Ca3Ni2Si4O14 (C2/c) / r²SCAN+U / volume 11.4 A^3/atom
Y2AgC (P21/m) / DFT-r2SCAN / volume 21.2 A^3/atom
Ni3CuGa2 (P-3m1) / DFT-r2SCAN / volume 11.5 A^3/atom
Fe3O2F2 (Pmma) / r²SCAN+U / volume 12.0 A^3/atom